Calculated properties

## intermetallic TiNbCo₄Al₂ (Pmm2, orthorhombic)
DFT (PBEsol) results
ΔE_f: -0.29 eV/atom

## CsCrNb₂O₇ (cesium chromium niobium oxide) (Pmc2₁, orthorhombic)
PBE+U results
ΔE_f: -2.68 eV/atom

## AsGe₂SbTe₅ (P3m1, trigonal)
rev-vdW-DF2 results
ΔE_f: -0.08 eV/atom

## LaTaO₄ (lanthanum tantalum oxide) (P4̄m2, tetragonal)
DFT (PBE) results
remark: doubtful: it includes the strain energy of another functional's geometry
ΔE_f: -2.87 eV/atom

## HfTiMoN3 (P3m1)
DFT (PBE) results
ΔE_f: -1.19 eV/atom

## HfZrTi₂N₄ (hafnium zirconium titanium nitride) (C2/m, monoclinic)
r2SCAN meta-GGA results
ΔE_f: -1.90 eV/atom

## Li₂NbOsO₆ (lithium niobium osmium oxide) (R3, rhombohedral)
DFT (PBE) results
ΔE_f: -1.93 eV/atom

## AuO₂Sb (R3̄m, rhombohedral)
DFT (PBE) results
remark: doubtful
ΔE_f: -0.36 eV/atom

## Hf2TiNbN4 (R3m)
DFT (PBE) results
remark: doubtful: it includes the strain energy of another functional's geometry
ΔE_f: -1.62 eV/atom

## BeIn₂P₂S (P6̄m2, hexagonal)
r2SCAN meta-GGA results
ΔE_f: -0.16 eV/atom

## AgLiNbO₆Ta (R3, rhombohedral)
DFT (PBE) results
remark: doubtful: it includes the strain energy of another functional's geometry
ΔE_f: -2.28 eV/atom

## Pb2ZrNbO6 (I4mm)
DFT (PBE) results
ΔE_f: -2.23 eV/atom